Calculated properties

Compound	Space group	System	Method	Remark	Result
β-phase Si$_{3}$N$_{4}$(0001) at coverages of 6.0 NH$_{2}$ nm⁻² and 6.0 NH nm⁻²	-	reaction N-SiH2(NEt2)* + NH3 + NH3 → N-SiH2(NH2)* + HNEt2 + NH3 (co-reactant's ligand exchange; following N-H* + SiH2(NEt2)2 → N-SiH2(NEt2)* + HNEt2; the grafted Si is bonded to one NH of the surface), 1.50 nm² cell	r2SCAN+rVV10	not checked against measurements	co-adsorption energy of both molecules before reaction (negative if bound) -0.70 eV; reaction energy (from the separated reactants to the separated products) 0.14 eV; reaction energy (from the separated reactants to the adsorbed products, before desorption) -0.62 eV; desorption energy of both gaseous products 0.76 eV
diamond-cubic germanium	Fd$\bar{3}$m, No. 227	$\mathrm{Vac_{Ge}}$–$\mathrm{Ga_{Ge}}$ complex, in its lowest form at each charge	DFT-r2SCAN	-	lowest principal value of the elastic dipole (positive if it expands the crystal) (charge -2, Fermi level at the valence band top) -10.4 eV; middle principal value of the elastic dipole (positive if it expands the crystal) (charge -2, Fermi level at the valence band top) -7.3 eV; highest principal value of the elastic dipole (positive if it expands the crystal) (charge -2, Fermi level at the valence band top) 0.0 eV